1. diniobium nitride (space group P3̄1m, #162), Sn dopant on a N site, most stable of the symmetry-inequivalent sites, chemical-potential limits from the pure elements or the onset of spontaneous vacancies, other compounds neglected: r²SCAN (remark: not checked against measurements) heat of solution of bulk tin at the Nb-rich limit 5.81 eV, heat of solution of bulk tin at the N-rich limit 8.96 eV
2. platinum dialuminide (space group Fm3̄m, #225), Mn dopant on an Al site, rich limits from the elemental reference phases or the onset of spontaneous vacancy formation, neglecting secondary compound phases: r²SCAN (remark: not checked against measurements) heat of solution of bulk manganese at the Pt-rich limit -0.58 eV, heat of solution of bulk manganese at the Al-rich limit 0.87 eV
3. Ni3Si (space group Pm-3m), Sn on Si's site, rich limits set by the pure elements or spontaneous vacancies, ignoring other compounds: PBEsol on r²SCAN geometries (remark: not checked against measurements) heat of solution of bulk tin at the Ni-rich limit -0.41 eV, heat of solution of bulk tin at the Si-rich limit 1.70 eV
4. ScAl (space group Pm-3m), Ru on Sc's site, rich limits set by the pure elements or spontaneous vacancies, ignoring other compounds: r²SCAN (remark: not checked against measurements; may not be converged with the cell's size) heat of solution of bulk ruthenium at the Sc-rich limit 0.44 eV, heat of solution of bulk ruthenium at the Al-rich limit -0.55 eV
5. an extra Ir atom in amorphous MgAl2O4, charge +1, Fermi level at mid-gap, mean over cells' lowest sites: PBEsol on r²SCAN geometries (remark: not checked against measurements; a learned potential made the glass) solution energy with bulk iridium as the reference state 4.03 eV, solution energy referenced to the isolated Ir atom -4.34 eV
6. one Tl interstitial in porous carbon-doped oxide (SiCOH) with a methyl-to-Si ratio of 2/3, charge state q = 0, lowest-energy site per supercell, averaged over supercells: r²SCAN+rVV10 on r²SCAN geometries (remark: not checked against measurements; the glass is a bond-switching model) solution energy with bulk thallium as the reference state 1.67 eV, solution energy referenced to the isolated Tl atom -0.68 eV
7. added Ti atom in a-Si₄O₅N₂, +3 charge state, Fermi level at the middle of the gap, averaged over supercells using the most stable site in each: r²SCAN+rVV10 on r²SCAN geometries (remark: not checked against measurements; a learned potential made the glass) solution energy with bulk titanium as the reference state 3.43 eV, solution energy referenced to the isolated Ti atom -1.45 eV
8. WSi2 (space group I4/mmm), Cl trapped at a vacancy of W, Cl next to 5 Si, including the vacancy's formation, Cl taken from Cl2 gas, removed W referred to the pure element: r²SCAN+rVV10 on rescaled r²SCAN geometries (remark: not checked against measurements; vacancy energies converge slowly with the cell's size in this crystal) solution energy E_sol excluding zero-point energy 5.90 eV, impurity solution energy after r2SCAN zero-point correction 5.93 eV
9. vitreous Al₃O₃N, one Ne atom, min.-energy site, 1 cell, d(center–nearest atom) = 2.51 Å in pristine glass, min. contact d(Ne···O) = 2.61 Å: r²SCAN+rVV10 (remark: not checked against measurements; a learned potential made the glass) insertion energy (from the gas phase, negative when bound) 0.10 eV, zero-point correction to the dissolution energy 0.03 eV
10. added Zr atom in a-Ti₃₈B₂₅N₃₇, seeded in the largest open-volume sites and relaxed, site-averaged: RPBE on r²SCAN geometries (remark: not checked against measurements; a learned potential made the glass) solution energy with bulk zirconium as the reference state -1.09 eV
11. an extra Rh atom in borophosphosilicate glass with three B and two P to 14 Si, charge -1, Fermi level at mid-gap, mean over cells' lowest sites: r²SCAN+rVV10 on r²SCAN geometries (remark: not checked against measurements; the glass is a bond-switching model) solution energy with bulk rhodium as the reference state 4.10 eV, solution energy referenced to the isolated Rh atom -1.69 eV
12. Ir interstitial in hydrogenated amorphous silicon carbonitride (a-SiCN:H, 21 at.% H), -1 charge state, Fermi level at the middle of the gap, averaged over supercells using the most stable site in each: r²SCAN (remark: not checked against measurements; the glass is a bond-switching model; the guest binds to a flaw of the glass in some cells; the glass settled further in some cells) solution energy with bulk iridium as the reference state 0.05 eV, solution energy referenced to the isolated Ir atom -7.05 eV
13. added Ge atom in a-Zr₄₁Si₁₁N₄₈, seeded in the largest open-volume sites and relaxed, site-averaged: r²SCAN (remark: not checked against measurements; a learned potential made the glass; an estimate, as the glass settled further at some sites) solution energy with bulk germanium as the reference state 0.28 eV
14. tungsten mononitride (space group Pm3̄m, #221), one Cl atom captured by the W monovacancy, Cl at W vacancy, 3 W and 7 N neighbours, host N displaced off lattice sites, vacancy formation included, Cl₂ gas and elemental W references: r²SCAN (remark: not checked against measurements) solution energy E_sol excluding zero-point energy 3.04 eV, zero-point-corrected energy of solution ΔE_sol 3.08 eV
15. ditungsten carbide (space group P3̄1m, #162), one F atom captured by the W monovacancy, F with 3 W and 1 C neighbors, including W vacancy formation, chemical potentials from gaseous F₂ for F and the pure element for W: r²SCAN+rVV10 on rescaled r²SCAN geometries (remark: not checked against measurements) solution energy E_sol excluding zero-point energy -0.61 eV, impurity solution energy after r2SCAN zero-point correction -0.58 eV
16. SiOₓ glass (x = 1.75, simulated as Si₄₀O₇₀), one N2 molecule, min.-energy site, 1 cell, d(center–nearest atom) = 3.17 Å in pristine glass, min. contact d(N···O) = 3.17 Å: PBE0-D3(BJ) on r²SCAN+rVV10 geometries (remark: not checked against measurements; the glass is a bond-switching model) insertion energy (from the gas phase, negative when bound) -0.30 eV
17. tungsten (space group Pm3̄n, #223), bound vacancy–chlorine pair, preferred of the inequivalent W sites, Cl surrounded by 8 W, including vacancy formation, chemical potential of Cl from Cl₂ gas: PBEsol on rescaled r²SCAN geometries (remark: not checked against measurements) solution energy E_sol excluding zero-point energy 4.00 eV, impurity solution energy after r2SCAN zero-point correction 4.03 eV
18. molybdenum mononitride (space group Pnma, #62), Zr dopant on a Mo site, rich limits from the elemental reference phases or the onset of spontaneous vacancy formation, neglecting secondary compound phases: PBEsol on r²SCAN geometries (remark: not checked against measurements; the perfect host can distort, which makes this less sure) heat of solution of bulk zirconium at the Mo-rich limit -1.83 eV, heat of solution of bulk zirconium at the N-rich limit -2.90 eV
19. RuAl (space group Pm-3m), Br trapped at a vacancy of Ru, Br next to 8 Al and 6 Ru, including the vacancy's formation, Br taken from Br2 gas, removed Ru referred to the pure element: r²SCAN+rVV10 on rescaled r²SCAN geometries (remark: not checked against measurements) solution energy E_sol excluding zero-point energy 3.36 eV, impurity solution energy after r2SCAN zero-point correction 3.37 eV
20. niobium trialuminide (space group I4/mmm, #139), Na dopant on a Nb site, rich limits from the elemental reference phases or the onset of spontaneous vacancy formation, neglecting secondary compound phases: RPBE on r²SCAN geometries (remark: not checked against measurements) heat of solution of bulk sodium at the Nb-rich limit 3.13 eV, heat of solution of bulk sodium at the Al-rich limit 1.46 eV
21. Al₃Ru₂ (space group I4/mmm, #139), Zr dopant on a Ru site: optB86b-vdW on r²SCAN geometries (remark: not checked against measurements) solution energy of Zr relative to bulk Zr and bulk Ru 1.43 eV
22. vitreous As₂Se₃, one HF molecule, min.-energy site, 1 cell, d(center–nearest atom) = 2.92 Å in pristine glass, min. contact d(H···Se) = 2.23 Å: PBE0-D3(BJ) on r²SCAN+rVV10 geometries (remark: not checked against measurements; a learned potential made the glass) insertion energy (from the gas phase, negative when bound) -0.47 eV
23. niobium disilicide (space group P6₂22, #180), Cr dopant on a Nb site, rich limits from the elemental reference phases or the onset of spontaneous vacancy formation, neglecting secondary compound phases: optB86b-vdW on r²SCAN geometries (remark: not checked against measurements) heat of solution of bulk chromium at the Nb-rich limit 1.31 eV, heat of solution of bulk chromium at the Si-rich limit -0.28 eV
24. added Rh atom in a-Y₂Si₂O₇, -1 charge state, Fermi level at the middle of the gap, averaged over supercells using the most stable site in each: r²SCAN (remark: not checked against measurements; a learned potential made the glass) solution energy with bulk rhodium as the reference state 3.22 eV, solution energy referenced to the isolated Rh atom -2.19 eV
25. tantalum nitride (space group P6̄m2, #187), vanadium dopant on a Ta site, rich limits from the elemental reference phases or the onset of spontaneous vacancy formation, neglecting secondary compound phases: r²SCAN (remark: not checked against measurements) heat of solution of bulk vanadium at the Ta-rich limit 0.23 eV, heat of solution of bulk vanadium at the N-rich limit -2.43 eV
26. AlCTa₂ (space group P6₃/mmc, #194), Sn dopant on a C site: optB86b-vdW on r²SCAN geometries (remark: not checked against measurements) defect formation energy of dissolved Sn, carbon chemical potential from diamond, Sn from its bulk 9.00 eV
27. CuAl2 (space group I4/mcm), Nb on Cu's site, rich limits set by the pure elements or spontaneous vacancies, ignoring other compounds: r²SCAN (remark: not checked against measurements) heat of solution of bulk niobium at the Cu-rich limit 1.87 eV, heat of solution of bulk niobium at the Al-rich limit 1.39 eV
28. divanadium nitride (space group P3̄1m, #162), C at a vacancy trap on the V sublattice, C in 6-fold V coordination, displaced host N, vacancy-formation cost included, C referenced to diamond, removed V to elemental V: r²SCAN+rVV10 on rescaled r²SCAN geometries (remark: not checked against measurements; a site further from the vacancy may bind it more) solution energy E_sol excluding zero-point energy 2.77 eV
29. titanium diboride (space group P6/mmm, #191), one N atom captured by the B monovacancy, N coordinated by 3 B, vacancy formation energy included, N referenced to gas-phase N₂ and removed B to elemental B: r²SCAN (remark: not checked against measurements) solution energy E_sol excluding zero-point energy 3.01 eV, zero-point-corrected energy of solution ΔE_sol 3.02 eV
30. NbC (space group Fm-3m), Pt on Nb's site, rich limits set by the pure elements or spontaneous vacancies, ignoring other compounds: r²SCAN (remark: not checked against measurements) heat of solution of bulk platinum at the Nb-rich limit 3.72 eV, heat of solution of bulk platinum at the C-rich limit 3.65 eV
31. single Y impurity atom in fluorosilicate glass (FSG) (SiOF) with 7% F, +2 charge state, Fermi level at the middle of the gap, averaged over supercells using the most stable site in each: r²SCAN+rVV10 on r²SCAN geometries (remark: not checked against measurements; the glass is a bond-switching model) solution energy with bulk yttrium as the reference state -0.15 eV, solution energy referenced to the isolated Y atom -4.48 eV
32. dinickel silicide (space group Pnma, #62), Cr dopant on a Si site, rich limits from the elemental reference phases or the onset of spontaneous vacancy formation, neglecting secondary compound phases: PBEsol on r²SCAN geometries (remark: not checked against measurements) heat of solution of bulk chromium at the Ni-rich limit 0.58 eV, heat of solution of bulk chromium at the Si-rich limit 2.45 eV